An O atom (bonded to 1 Ga and 2 Zn at 1.84 to 1.96 Å) in a-InGaZnO$_{4}$ at a low density of 5.53 g/cm³ (melt-quench model no. 7, without defects) was studied in r2SCAN (remark: such values missed their lab check; a learned potential made the glass), where its nuclear quadrupole coupling constant C_Q of ¹⁷O equals 4.61 MHz and its asymmetry parameter of the nuclear quadrupole interaction equals 0.18.
An O atom (bonded to 4 In; 2.82 Å from the defect) at interstitial H (charge -1; as H on metal; nearest metals In at 1.9 Å, In at 2.3 Å, In at 2.9 Å, Ga at 3.1 Å and Ga at 3.4 Å) in amorphous oxide with a metal composition of In:Ga:Zn = 10:1:1 was studied in r2SCAN (remark: such values missed their lab check; a learned potential made the glass; usually not the lowest form at this charge), where its nuclear quadrupole coupling constant C_Q of ¹⁷O equals 2.25 MHz and its asymmetry parameter of the nuclear quadrupole interaction equals 0.85.
An O atom (bonded to 2 In and 1 Zn; 2.86 Å from the defect) at interstitial H (charge +1; as a hydroxyl; nearest metals Ga at 2.4 Å, Zn at 2.5 Å, Ga at 2.9 Å, In at 3.0 Å and In at 3.0 Å) in amorphous oxide with a metal composition of In:Ga:Zn = 1:3:2 was studied in HSE06 on r2SCAN geometries (remark: such values missed their lab check; a learned potential made the glass), where its nuclear quadrupole coupling constant C_Q of ¹⁷O equals 6.55 MHz.
An O atom (bonded to 1 Ga and 3 Zn; 3.49 Å from the defect) at interstitial H (charge -1; as a hydroxyl; nearest metals Zn at 2.2 Å, In at 2.5 Å, In at 2.7 Å, Ga at 3.3 Å and Ga at 3.3 Å) in amorphous oxide with a metal composition of In:Ga:Zn = 3:1:2 was studied in LAK on r2SCAN geometries (remark: such values missed their lab check; a learned potential made the glass; the structure isn't a minimum in HSE06; it may ionize in a larger cell; metals trap two of the electrons, and in HSE06 such forms are almost never as stable as charge +1; includes a lasting rearrangement of the glass), where its nuclear quadrupole coupling constant C_Q of ¹⁷O equals 3.14 MHz.
Within LAK on r2SCAN geometries, an O atom (bonded to 2 In and 1 Ga; to 3 In and 1 Ga without the defect; 3.51 Å from the defect) at interstitial H (charge +1; as a hydroxyl; nearest metals Ga at 2.3 Å, In at 2.4 Å, Ga at 2.5 Å, Ga at 2.8 Å and In at 3.0 Å) in amorphous oxide with a metal composition of In:Ga:Zn = 2:1:1 (remark: such values missed their lab check; a learned potential made the glass) is found to have a nuclear quadrupole coupling constant C_Q of ¹⁷O of -3.39 MHz.
An O atom (bonded to 3 In; 3.06 Å from the defect) at an O vacancy (charge 0; the missing O was bonded to 3 In; nearest metals In at 1.7 Å, In at 2.1 Å, In at 2.3 Å, In at 3.3 Å and In at 4.0 Å) in glassy In$_{2}$O$_{3}$ was studied in LAK on r2SCAN geometries (remark: such values missed their lab check; a learned potential made the glass; the structure isn't a minimum in HSE06; it may ionize in a larger cell), where its nuclear quadrupole coupling constant C_Q of ¹⁷O equals 4.39 MHz.
An O atom (bonded to 2 In and 2 Ga; 3.79 Å from the defect) at interstitial H (charge -1; as a hydroxyl; nearest metals Zn at 2.3 Å, Zn at 2.4 Å, Ga at 2.5 Å, Ga at 2.6 Å and In at 2.6 Å) in amorphous In-Ga-Zn oxide (In:Ga:Zn = 3:1:1) was studied in LAK on r2SCAN geometries (remark: such values missed their lab check; a learned potential made the glass; it may ionize in a larger cell; metals trap two of the electrons, and in HSE06 such forms are almost never as stable as charge +1), where its nuclear quadrupole coupling constant C_Q of ¹⁷O equals -1.90 MHz.
Within HSE06 on r2SCAN geometries, an O atom (bonded to 1 Ga and 2 Zn; to 1 In, 1 Ga and 1 Zn without the defect; 2.42 Å from the defect) at interstitial H (charge -1; as H on metal; nearest metals In at 1.7 Å, Ga at 2.6 Å, Zn at 2.7 Å, Ga at 2.8 Å and Zn at 3.1 Å) in amorphous oxide with a metal composition of In:Ga:Zn = 2:1:3 (remark: such values missed their lab check; a learned potential made the glass; usually not the lowest form at this charge; includes a lasting rearrangement of the glass) is found to have a nuclear quadrupole coupling constant C_Q of ¹⁷O of 4.47 MHz.
Within r2SCAN, an O atom (bonded to 2 In and 1 Ga at 1.82 to 2.15 Å) (the higher in coupling of 2 such) in In-Ga-O in the amorphous phase (In:Ga at. ratio 1:1) (melt-quench model no. 1, without defects) (remark: such values missed their lab check; a learned potential made the glass) is found to have a nuclear quadrupole coupling constant C_Q of ¹⁷O of 5.68 MHz and an asymmetry parameter of the nuclear quadrupole interaction of 0.50.
An O atom (bonded to 2 Ga and 1 Zn; 2.84 Å from the defect) at an O vacancy holding one H (charge +1; as H on metal; the missing O was bonded to 2 Ga and 2 Zn; nearest metals Zn at 1.8 Å, Zn at 2.0 Å, Ga at 2.5 Å, Zn at 3.0 Å and Ga at 3.0 Å) in Ga-Zn-O in the amorphous phase (Ga:Zn at. ratio 1:1) was studied in LAK on r2SCAN geometries (remark: such values missed their lab check; a learned potential made the glass), where its nuclear quadrupole coupling constant C_Q of ¹⁷O equals 4.39 MHz.